rutile SnO2 [P42/mnm], S on O's site, charge +1, spin 1/2, about C2v symmetry, nucleus: Sn with 6 O at 2.06 to 2.10 Å, 3.75 Å from the atom with the most spin, mean of 2 alike by HSE06 (remark: this charge is never the stable one; the isotropic part lacks core polarization) -> A(¹¹⁹Sn) principal value (smallest in magnitude) 15.2 MHz, ¹¹⁹Sn hyperfine A-tensor eigenvalue with the second-largest absolute value 15.9 MHz, largest-magnitude principal value of the ¹¹⁹Sn hyperfine tensor 16.4 MHz